When an O atom (bonded to 1 Ga and 2 Zn; to 1 In, 1 Ga and 2 Zn without the defect; 2.96 Å from the defect) at an O vacancy holding one H (charge +1; as H on metal; the missing O was bonded to 1 Ga and 2 Zn; nearest metals Ga at 1.7 Å, Zn at 2.2 Å, Zn at 2.3 Å, Ga at 3.2 Å and Ga at 3.4 Å) in non-crystalline InGaZnO₄ is calculated with LAK on r²SCAN geometries (remark: such values missed their lab check; a learned potential made the glass; the sign means little, as η is near 1), the nuclear quadrupole coupling constant C_Q of ¹⁷O is 3.39 MHz.